Computed values

When Re2Al in I4/mmm (Re-rich by 0.2 at.%) is calculated with RPBE + dilute-defect thermodynamics (remark: the same calculation in r2SCAN missed its lab check on diffusion in compounds; a lower path may exist), the effective activation energy at 300 °C of diffusion by the divacancy, formation plus migration (in the basal plane) is 6.55 eV, the effective activation energy at 300 °C of diffusion by the Al interstitial, formation plus migration (in the basal plane) is 8.01 eV and the effective activation energy at 300 °C of diffusion by the Re interstitial, formation plus migration (in the basal plane) is 8.01 eV.
We ran PBEsol + dilute-defect thermodynamics on Ni2Si in Pnma (Ni-rich by 0.2 at.%) (remark: the same calculation in r2SCAN missed its lab check on diffusion in compounds; a lower path may exist) and found that its effective activation energy at 300 °C of diffusion by the divacancy, formation plus migration (along b) is 2.72 eV.
We ran r²SCAN + dilute-defect thermodynamics on Al3Zr in Pm-3m (Zr-rich by 0.2 at.%) (remark: this method missed its lab check on diffusion in compounds; a lower path may exist) and found that its effective activation energy at 300 °C of diffusion by the divacancy, formation plus migration is 4.33 eV.
When Al3Ta in I4/mmm (Ta-rich by 0.2 at.%, D0_22 phase) is calculated with RPBE + dilute-defect thermodynamics (remark: the same calculation in r2SCAN missed its lab check on diffusion in compounds; a lower path may exist), the effective activation energy at 300 °C of diffusion by the divacancy, formation plus migration (along c) is 6.32 eV.
When Mo3Al in Pm-3n (0.2 at.% excess Al) is calculated with r²SCAN + dilute-defect thermodynamics (remark: this method missed its lab check on diffusion in compounds; a lower path may exist), the effective activation energy at 300 °C of diffusion by the divacancy, formation plus migration is 8.69 eV.
When ZrAl in Cmcm (0.2 at.% excess Zr) is calculated with r²SCAN + dilute-defect thermodynamics (remark: this method missed its lab check on diffusion in compounds; a lower path may exist), the effective activation energy at 300 °C of diffusion by the divacancy, formation plus migration (along a) is 5.50 eV.
When TiSi2 in Fddd (0.2 at.% excess Ti, with a the shortest axis and c the longest) is calculated with PBEsol + dilute-defect thermodynamics (remark: the same calculation in r2SCAN missed its lab check on diffusion in compounds; a lower path may exist), the effective activation energy at 300 °C of diffusion by the divacancy, formation plus migration (along c) is 7.03 eV.
When CoSi in P213 (Co-rich by 0.2 at.%) is calculated with PBEsol + dilute-defect thermodynamics (remark: the same calculation in r2SCAN missed its lab check on diffusion in compounds; a lower path may exist), the effective activation energy at 300 °C of diffusion by the divacancy, formation plus migration is 4.39 eV.
We ran r²SCAN + dilute-defect thermodynamics on Zr3Al in Pm-3m (0.2 at.% excess Al) (remark: this method missed its lab check on diffusion in compounds; a lower path may exist) and found that its effective activation energy at 300 °C of diffusion by the divacancy, formation plus migration is 6.63 eV.
We ran RPBE + dilute-defect thermodynamics on Mo5Si3 in I4/mcm (Mo-rich by 0.2 at.%) (remark: the same calculation in r2SCAN missed its lab check on diffusion in compounds; a lower path may exist) and found that its effective activation energy at 300 °C of diffusion by the divacancy, formation plus migration (along c) is 3.93 eV.